free-standing (001) slab of polar orthorhombic (Pca21) HfO2 with 6 cation layers, P along c, 1 Cl⁻ added to the P+ surface and 1 H⁺ to the P− surface per 26 Å²; HSE06 on r²SCAN+rVV10 geometries (remark: not checked against measurements; sensitive to the arrangement of H; the k-mesh can miss a band edge); electron affinity χ of the positively poled surface, referenced to the bulk conduction band minimum 1.85 eV; EA (bulk band edge, negative polar face) 1.39 eV
isolated slab with 12 metal-atom layers built from bulk P42/nmc ZrO2 in the (110) orientation, indices based on a 3.6 × 3.6 × 5.2 Å unit cell, bare surfaces; r²SCAN+rVV10 (remark: not checked against measurements; it may have no barrier to the lower form; only metastable; the k-mesh can miss a band edge); mean electron affinity χ of the two faces, referenced to the bulk conduction band minimum 3.46 eV
free-standing (011) slab of polar orthorhombic (Pca21) Hf0.5Zr0.5O2 with 8 cation layers, [001] polar axis, Hf and Zr on alternating atomic planes, adsorption of 1 H2O per face plus transfer of 1 H⁺ from the positive to the negative face in each 37 Å² cell; r²SCAN+rVV10 (remark: not checked against measurements; sensitive to the arrangement of H; the k-mesh can miss a band edge); electron affinity χ of the positively poled surface, referenced to the bulk conduction band minimum 2.82 eV; EA (bulk band edge, negative polar face) 2.56 eV